Calculated properties

Sn3Ge3SeS3Te2 (P1), P1 order with 38% unlike pairs; GGA-PBEsol; enthalpy of formation: -0.29 eV per atom
PbBPO5 (P3121), +2.4% biaxial strain in the (10-10) plane; LAK; photon energy at which the absorption coefficient reaches 10 μm⁻¹: 5.505 eV; 589 nm reflectivity: 8.954 %; refractive index at a wavelength of 589 nm: 1.854; k at 589 nm: 0.000; refractive index at a wavelength of 193 nm: 2.369; k at 193 nm: 0.422